Calculated properties

Ti3FePt12 (P4/mmm); DFT-r2SCAN; atomic volume: 15.0 Å^3/atom
Hf4Ir7Si6 (Im-3m); DFT-r2SCAN; formation energy per atom: -1.04 eV/atom